| compound | space group | system | method | remark | electron affinity χ [eV] |
|---|---|---|---|---|---|
| BaSeS | Cc | (010) surface, 9.9 Å film | DFT (PBE) | - | 3.14 |
| monoclinic IrCoGeSi (100) surface | P2₁ | 4.6 Å slab | revPBE | - | 4.60 |
| In₂TeSe | - | isolated sheet | revTPSS | doubtful | 4.25 |
| Ga2AlN3 | Imm2 | (010) surface, 18.9 Å film | DFT (PBE) | - | 3.70 |